Simulation summary

compound & space group & case & functional & result \\
\hline
Al5Ag & Pmma & - & r2SCAN+SOC & calculated band gap 0.00 eV \\
trigonal Zr$_{27}$O$_{49}$ & P3m1 & -0.8% equibiaxial strain in (11$\bar{2}$0) & DFT (PBEsol) & volume 11.4 Å³ per atom \\